Computed values

formula & symmetry & case & functional & remark & distance from the C atom to its nearest neighbour, Y (charge -3) [Å] \\
\hline
orthorhombic YF3 & Pnma & interstitial C & HSE06 & the guest may have taken a host atom's site; this charge state isn't settled & 2.25 \\